Task: estimate the r2SCAN+U result for monoclinic Li₂Mn₃O₂F₄ (C2).
Answer: mean atomic volume 11.7 Å³ per atom

Task: estimate the r²SCAN result for cubic KCoO₃ (Pm3̄m).
Answer: electronic density of states at the Fermi level N(EF) 0.51 per eV per atom